First-principles data

WMoSc2Mg2O8 (space group C2/m, #12); HSE (remark: not the ground state); smallest first-neighbour distance of oxygen: 1.961 Å; distance from O to its farthest first-shell neighbor: 2.140 Å